HSE06 gives (Ti_MoV_Te) pair in suspended monolayer 2H-MoTe2 (remark: not checked against measurements) a formation energy when neutral (from hcp Ti, bcc Mo and solid Te) of 1.51 eV.
rev-vdW-DF2 predicts that W on Se's site in free-standing monolayer 2H-MoSe2 (remark: a lower bound, as the guest's own compounds aren't counted; not checked against measurements) has a defect formation energy in the neutral charge state, Mo-rich limit, bulk bcc W as the W reservoir of 4.94 eV and a defect formation energy in the neutral charge state, Se-rich limit, bulk bcc W as the W reservoir of 5.86 eV.
HSE06 predicts that the adjacent Nb_Mo–P_S complex in free-standing monolayer 2H-MoS2 (remark: not checked against measurements) has a formation energy when neutral (from bcc Nb, black P, bcc Mo and α-S) of 1.79 eV.